Simulation summary

crystal & symmetry & system & theory & remark & result & experiment \\
\hline
Hf₂S(10-10) slab & P6₃/mmc & 11.7 Å slab & revPBE & - & E_vac − E_F 3.82 eV & - \\
AlBN₂(11-20) slab & R3m & 11.4 Å slab & DFT (PBEsol) & - & average nearest-neighbor distance ⟨d_NN⟩ 1.558 Å; film thickness (nucleus to nucleus) 11.00 Å; separation of the closest pair of atoms 1.446 Å & - \\
wurtzite AlN & P63mc & (10-10) surface, 16.2 Å film & DFT (r2SCAN) & - & E_vac − E_CBM 2.57 eV & AlN (P63mc): electron affinity = 1.9 eV \\
Y2Pt2BiSb & R3m & Si substituting for Sb, 1 in 4 & DFT (PBEsol) & doubtful: it includes the strain energy of another functional's geometry & substitution energy E_sub 0.85 eV & - \\
CsGeBrI₂ & Pmm2 & substitutional selenium on the iodine site (Se_I) (site 1 of 3), x_Se = 12.5% & DFT (PBEsol) & - & computed largest gap near E_F 0.466 eV; computed highest occupied to lowest unoccupied eigenvalue gap 0.000 eV & - \\
RbBr(110) slab & Pm-3m & 5.6 Å slab & RPBE & - & E_vac − E_CBM 1.38 eV & - \\
demicheleite-(Br) (BiSBr) & - & substitutional cadmium on the bismuth site (Cd_Bi), substituted fraction x = 1/8 & PBE+D3(BJ) & - & computed largest gap near E_F 1.612 eV; computed highest occupied to lowest unoccupied eigenvalue gap 0.039 eV & undoped BiSBr (Pnma): optical gap = 1.96 eV (optical absorption) \\
α-quartz BeF₂(0001) slab & P3₁21 & 7.0 Å slab & HSE06@PBE & - & ionization potential 11.58 eV & - \\
PtMo & - & (100) thin film, thickness ≈ 9 Å, indexed as {0001} in the underlying hexagonal cell, Fe substituted for the outermost Mo & DFT (PBEsol) & - & total magnetic moment per atom 0.74 μB per atom & - \\
CuZnO2 & P3m1 & - & DFT-LDA & - & density of states within about 0.4 eV of the Fermi energy 0.705 states/eV per atom & - \\
LiRuGa2 & Fm-3m & (110) surface, 8.6 Å film & DFT (PBE) & - & surface energy γ 0.93 J m⁻² & - \\
NiCoTiSi₆ & P3m1 & - & DFT-LDA & - & density of states within about 0.4 eV of the Fermi energy 0.265 states/eV per atom & - \\
AgTaS3 & Cmcm & neutral Ta-on-Ag antisite, 30-atom cell, from the pure elements & DFT (PBEsol) & - & energy of formation 1.10 eV & - \\
Ir₂MgSi & Fm-3m & neutral iridium antisite on the magnesium site (Ir_Mg), supercell size: 32 atoms & DFT (r2SCAN) & - & density of states within about 0.4 eV of the Fermi energy 0.371 states/eV per atom & - \\
CoRuSi₂ & P2₁ & - & DFT (r2SCAN) & - & density of states within about 0.2 eV of the Fermi energy 0.072 states/eV per atom; spin polarisation near the Fermi level 41.31 %; highest spin moment of any atom 0.996 μ_B & - \\
In₂AlGa₃N₆ & P31m & - & DFT (r2SCAN) & - & volume 12.5 A^3/atom & - \\
Ag₂Li & P2/m & neutral vacant silver site (Va_Ag) (next to 10 Ag and 2 Li), Li-rich environment, 24 atoms per supercell & DFT-LDA & - & energy of formation 0.93 eV & - \\
LiInO2 & I41/amd & (001) surface, 9.5 Å film & PBE+D3(BJ) & doubtful: it includes the strain energy of another functional's geometry & surface energy γ 1.07 J m⁻² & - \\
TiHfB₂ & P2₁/m & neutral native boron interstitial (Bᵢ), supercell size: 32 atoms & DFT (PBEsol) & - & density of states within about 0.4 eV of the Fermi energy 0.468 states/eV per atom & - \\
NiO & R-3m & Cu substituting for Ni, 1 in 14 & DFT (PBEsol) & - & substitution energy E_sub 0.47 eV & - \\
AlGa₄In₂Sb₇ & R3m & - & WC & doubtful: it includes the strain energy of another functional's geometry & formation energy -0.08 eV per atom & - \\
Al₂PAs & R3m & substitutional lead on the aluminum site (Pb_Al) (next to 3 As and 1 P), biaxially strained by -1% in the (0001) plane ({111} in cubic notation), substituted fraction 1/14 & DFT (PBEsol) & doubtful & total spin moment m_s of the cell 0.406 μ_B; highest spin moment of any atom 0.046 μ_B & - \\
FeB-type HfSi & - & - & DFT-LDA & doubtful: it includes the strain energy of another functional's geometry & formation energy -0.88 eV per atom & formation enthalpy = -142 kJ/mol (298 K) \\
NbAlSrBaO₆ & I4/mmm & - & DFT (PBEsol) & - & formation energy -3.02 eV per atom & - \\